Calculated properties

When the (110) ZrHfN2 surface in #123 (film thickness 9.1 Å) is calculated with PBE, the average nearest-neighbor distance ⟨dNN⟩ is 2.218 Å, the slab thickness d between the centres of the outermost atoms is 7.011 Å and the minimum nearest-neighbour distance is 2.139 Å.